Q: What does PET-OMat-S (machine-learned potential) give for intermetallic EuNiZnAl2 in I4mm, No. 107?
A: The Voigt–Reuss–Hill shear modulus is 32.13 GPa, the modulus of elasticity (Hill average) is 83.99 GPa, the elastic stiffness constant C11 is 104.5 GPa, the elastic stiffness constant C12 is 50.77 GPa, the elastic stiffness constant C13 is 60.12 GPa and the elastic stiffness constant C33 is 102.5 GPa.

Q: What does PBE0 give for half-Heusler TaRhSn (+4.5% biaxial strain parallel to (001), zero out-of-plane strain)?
A: The computed electronic band gap is 2.01 eV.

Q: What does BLYP give for Mg4S5O3 in R3, No. 146?
A: The V/N is 15.8 Å^3/atom.

Task: estimate the PET-OMAD-S (machine-learned potential) result for In6P3AsSb2 in P3m1, No. 156.
Answer: elastic stiffness constant C44 20.63 GPa, Poisson's ratio νH in the Hill approximation 0.311, Vickers hardness predicted by an empirical model 3.412 GPa, longitudinal wave velocity of the polycrystalline aggregate 3.948 km/s, isotropic aggregate VS 2.066 km/s and Debye temperature from elastic constants 224.6 K

Q: What does PET-OMat-S (machine-learned potential) give for ordered SiS0.5Se1.5 in C2, No. 5?
A: The lowest Γ-point phonon frequency excluding acoustic modes (imaginary reported as negative) is 57.84 cm^-1, the lattice thermal conductivity at room temperature, averaged over x, y and z is 5.320 W/(m K) and the mean κ_lat of the monoisotopic crystal at room temperature is 5.499 W/(m K).

Task: estimate the r2SCAN+D3(BJ)-ATM result for YScIn2N4 (yttrium scandium indium nitride) in P4mm, No. 99.
Answer: computed direct gap Eg,dir 1.052 eV

Q: What does HSE12 give for Cu2ZrP2 (copper zirconium phosphide) in P-3m1, No. 164?
A: The lowest Γ-point phonon frequency excluding acoustic modes (imaginary reported as negative) is 112.2 cm^-1.

Task: estimate the r2SCAN+D3(BJ) result for SiTeS4 in P2/m, No. 10.
Answer: direction-averaged hole mass mh (harmonic mean) 0.316 mₑ

Task: estimate the PET-OMat-S (machine-learned potential) result for ordered Hf0.5Ti1.5C in Pm, No. 6.
Answer: bulk modulus 135 GPa

Task: estimate the SG4 result for YRhC2 (yttrium rhodium carbide) in C2, No. 5.
Answer: electronic DOS in a window of about ±0.4 eV centered on the Fermi energy 0.234 states/eV per atom

Task: estimate the HSE06+D3 result for YPSe4 in P-1 (at 1.5 GPa).
Answer: lattice parameter along the a axis 6.613 Å, cell length b 6.767 Å, cell length c 6.946 Å, crystallographic density Dx 4.710 g/cm3, average nearest-neighbor distance 2.291 Å and minimum first-shell distance around P 2.150 Å

Q: What does BEEF-vdW give for Mg3Pt2Ag in P4/mmm?
A: The V/N is 17.1 Å^3/atom.

Q: What does rVV10 give for ReSTe in P-6m2?
A: The elastic stiffness constant C33 is 54.65 GPa, the elastic stiffness constant C44 is 14.83 GPa and the Poisson's ratio νH in the Hill approximation is 0.336.

Task: estimate the PET-OMat-S (machine-learned potential) result for Ti3Zr in Cmmm.
Answer: E_f 0.10 eV/atom

Q: What does DFT (PBEsol) give for Ba2WO5 (barium tungsten oxide) in C2/c, No. 15?
A: The avg. NN distance at the Ba site (6 neighbors) is 2.631 Å.

Task: estimate the WC result for ordered Al0.25In0.25Ga0.5As0.75Sb0.25 in Amm2, No. 38.
Answer: alloy formation enthalpy from the Amm2 parent compounds In2Ga2As3Sb and Al2Ga2As3Sb 21.09 meV/atom

Task: estimate the HSE06 hybrid DFT result for Ca2CdO3 (calcium cadmium oxide) in Immm, No. 71.
Answer: computed electronic band gap 3.58 eV

Task: estimate the DFT (PBEsol) result for LaPdGe in P63/mmc.
Answer: V/N 22.3 Å^3/atom

Q: What does DFT-LDA give for In5Al2As4P3 in R3m, No. 160 ([1-100], [0001] shear strain component = +6.75%)?
A: The E_strained − E_unstrained is 10.77 meV/atom and the shear stress is 2.080 GPa.

Task: estimate the OFR2 result for intermetallic TiNb3 in Immm, No. 71.
Answer: electronic DOS in a window of about ±0.2 eV centered on the Fermi energy 1.517 states/eV per atom and Fermi-surface average of vF 3.518 10⁵ m/s

Q: What does DFT (PBEsol) give for SrPb5Te6 (strontium lead telluride) in C2/m, No. 12 (under 3 GPa pressure) (remark: doubtful)?
A: The relative permittivity εr (electronic contribution, averaged over directions) is 22.69 and the static refractive index n(0) averaged over directions is 4.763.

Q: What does HSE06 hybrid DFT give for HfMo2Si2C5 in P3m1, No. 156 (using the TiMo2Si2C5 cell parameters)?
A: The lowest Γ-point phonon frequency excluding acoustic modes (imaginary reported as negative) is -40.89 cm^-1.

Task: estimate the HSE06 hybrid DFT result for BaPbBO3Br in P3, No. 143.
Answer: computed electronic band gap 5.19 eV

Q: What does r2SCAN meta-GGA give for intermetallic ScCuPb in F-43m, No. 216 (using the ScAuPb cell parameters)?
A: The average nearest-neighbor distance is 2.850 Å and the avg. NN distance at the Cu site (8 neighbors) is 2.850 Å.